First-principles data

Ru2Si (Pnma); r²SCAN; volumetric mass density: 9.81 g/cm3; energy above the convex hull of competing phases: 39 meV per atom; cohesive energy (E_coh): 6.15 eV atom⁻¹; DOS at the Fermi level: 0.73 per eV per atom [expt.: density 9.749 g/cm³ (X-ray)]